First-principles data

Q: What does WC give for Ti2SiGeO8 (Immm)?
A: The hole conductivity effective mass (directional harmonic mean) is 1.652 m0.

Q: What does PBE give for H_i× in CuPt-type Ga2AsSb (28-atom cell)?
A: The displacement d_max of the most displaced host atom is 0.488 Å.

Q: What does r2SCAN give for the BAlSb2 (11-20) surface (R3m) (8.1 Å film)?
A: The ionization energy is 4.9 eV.

Q: What does LDA give for Ni_Co (6-fold site) in nonacobalt octasulfide (Fm-3m) (1 in 18) (remark: doubtful: it includes the strain energy of another functional's geometry)?
A: The substitution energy E_sub is 0.6 eV.